DFT results

Within DFT-PBEsol, FeCo8Ni3 (space group P-31m) is found to have a volume per atom of 10.5 Å³ per atom.
The (100) facet of RbO8 (space group C2/m) (7.0 Å film) was studied in DFT (r2SCAN) (remark: doubtful: it includes the strain energy of another functional's geometry), where its surface formation energy equals 0.08 J/m2.